Computed values

DFT-r2SCAN run on Ni₁₂P₅ (I4/m, #87), (101)-oriented surface, top layer 2 Ni, then NiP finished: work function φ = 4.8 eV
DFT-r2SCAN run on Sr5AgGa2 (I4/mcm), (001) surface, ending in Ag over 2 Sr finished: work function φ = 2.9 eV
DFT-r2SCAN run on Sr2PdZn3Ga4 (P-4m2), (001) surface, ending in Ga over PdZn finished: work function φ = 4.3 eV
DFT-r2SCAN run on SrNiSi3 (I4mm), (101) surface, ending in half a plane of Sr over Si and Si finished: work function φ = 2.5 eV